Calculated properties

Ag-doped Σ5 (210)[001] symmetric tilt grain boundary in fcc Rh, taking the place of rhodium atoms, 3.1 solute atoms per square nanometre; r2SCAN; shortest Ag–Rh interatomic distance: 2.83 Å; q_Bader(Ag solute): 0.08 e; Δδn (normal expansion, relative to clean GB): 0.08 Å